First-principles data

r²SCAN ΔSCF on HSE06 geometries gives an O atom (bonded to 1 Si at 1.61 Å and 3 Y at 2.33 to 2.79 Å; at the interface) in a stack of amorphous SiO$_2$ with an amorphous Y$_2$O$_3$ overlayer (remark: atoms' shifts narrowly missed their lab check; one small model of the interface) an O 1s core-level shift with respect to the mean binding energy in the a-Y$_2$O$_3$ interior of 2.25 eV.